Simulation summary

Calculations on Si-precovered Rh(211) (3.7 Si per nm²) with adsorbed RhCl(CO)2 (slab area 1.07 × 10⁻¹⁴ cm² per cell) with rev-vdW-DF2 (remark: a bond is so stretched that an adsorbate may be little more than its pieces; a ligand is bound by another atom than usual; an adsorbed state may be short-lived; it may split as it lands) yield a net Bader charge on the adsorbate of -1.16 e, a work function change on adsorption of 0.27 eV and a highest harmonic wavenumber of the adsorbate of 2018 cm-1.
With rev-vdW-DF2, we obtain for HCHO adsorbed on Ru(0001) precovered with 1.3 dmbd per nm² (1.59 nm² cell, dmbd: 2,3-dimethylbutadiene) a net Bader charge on the adsorbate of -0.67 e, a work function change on adsorption of -0.01 eV and a highest harmonic wavenumber of the adsorbate of 2949 cm-1.
Calculations on HCOOH on the bare platinum (111) surface (adsorbed without dissociation, 0.94/nm²) with r2SCAN+rVV10 yield a net Bader charge on the adsorbate of 0.06 e and a work function change on adsorption of -0.74 eV.
Calculations on Al(CH3)3 on Al-terminated γ-TiAl(110) with 6.6 I nm⁻² preadsorbed (slab area 1.37 × 10⁻¹⁴ cm² per cell) with rev-vdW-DF2 (remark: the surface itself rearranges; may include a further rebuilding of the surface) yield a net Bader charge on the adsorbate of -0.05 e, a work function change on adsorption of 0.23 eV and a highest harmonic wavenumber of the adsorbate of 3005 cm-1.